DFT results

Within MACE-MPA-0 (machine-learned potential), Ta2WMn in P4/mmm, tetragonal is found to have a G_VRH of 101.6 GPa, an isotropic Young's modulus in the Voigt–Reuss–Hill (VRH) scheme of 273.1 GPa, a stiffness matrix element C11 of 467.1 GPa, a stiffness matrix element C12 of 201.5 GPa, a stiffness matrix element C13 of 212.2 GPa and a stiffness matrix element C33 of 440.8 GPa.
The (001) facet of In5PAs4 in I4/mmm, tetragonal (14.0 Å film) was studied in MACE-MPA-0 (machine-learned potential), where its surface energy γ equals 0.32 J/m².
Within DFT-PBEsol, the (100) facet of GaAl4As2Sb3 in I-4m2, tetragonal (6.3 Å film) is found to have a surface energy γ of 0.69 J/m².
P substituting for Se (site 1 of 2) in Ba2SiSSe3 in P21/m (16.7% P) was studied in r2SCAN+D4, where its total magnetization of the cell equals 1 μB and its maximum local spin moment equals 0.399 μB.
Within DFT-PBEsol, a neutral Va_Mo center in W2MoCo3 in Pmm2, orthorhombic (36-atom cell) is found to have a N(E) within ~0.4 eV of EF of 1.220 states/eV per atom, an electron spin polarization in an energy window around EF of -3.36 %, a total magnetization of the cell of 2.159 μB and a maximum local spin moment of 0.237 μB.
Within DFT-HSE06, Cu substituting for Zn (site 2 of 3) in Ca2Pt3PdZn4 in C222 (1 in 12) is found to have a N(E) within ~0.4 eV of EF of 0.229 states/eV per atom.
A (101) film of Rh5Al (about 11 Å thick ({331} on the underlying cubic axes)) was studied in HSEsol, where its workfunction equals 4.70 eV.
Fe substituting for Co in CoTe in P4/nmm (1 in 16) was studied in HISS, where its total magnetization of the cell equals 33 μB and its maximum local spin moment equals 3.336 μB.
The (11-20) facet of SrCa2N2 in P-3m1, trigonal (11.8 Å film) was studied in DFT-PBEsol, where its VBM depth below vacuum equals 2.80 eV.
Within DFT-r2SCAN, the (11-20) facet of Ta2W3Mo4 in P-3m1, trigonal (6.7 Å film) is found to have an average nearest-neighbor distance of 2.679 Å, a height difference between the highest and lowest nuclei in the film of 4.505 Å and a closest atom–atom distance of 2.622 Å.
Within DFT-r2SCAN, Zr2Ni2GeSb in I-42d, tetragonal is found to have an E_f of -0.77 eV per atom.
Within PBEsol+D3(BJ), the (001) facet of barium tellurate in P2_1/c, monoclinic (20.3 Å film) is found to have a VBM depth below vacuum of 5.18 eV.
Within MACE-MPA-0 (machine-learned potential), the (010) surface of Na2AuCoO4 in Amm2 (7.2 Å film) (remark: not the ground state) is found to have a surface energy γ of 0.40 J/m².
Within TASK, the (10-10) facet of CaSn2Te3 in P-3m1, trigonal (11.6 Å film) is found to have a conduction band minimum below the vacuum level of 3.58 eV.
Ti3Al2 in R-3m, rhombohedral was studied in r2SCAN+rVV10, where its N(E) within ~0.4 eV of EF equals 0.624 states/eV per atom, its electron spin polarization in an energy window around EF equals -10.34 % and its maximum local spin moment equals 0.844 μB.
Within r2SCAN+SOC, Sc2AgGa in P4/mmm, tetragonal is found to have an E_f of -0.50 eV per atom.